DFT results

With HSE06, we obtain for an I_Se center in monoclinic AgAuTeSe3 (P2_1/m, no. 11) (site 4f at 0.06 0.01 0.29) (remark: further charges may be stable) a trap level E_t − E_v (0/+) of 0.20 eV and a trap depth E_c − E_t (0/+) of 0.02 eV.